First-principles data

At the HSE level, IrAgTe4 (P2/m) (pressurized to 1 GPa) shows an atomic volume of 26.3 Å³ per atom.

According to r2SCAN+rVV10, L12 VNi3 (Pm-3m) has an enthalpy of formation of -0.15 eV per atom.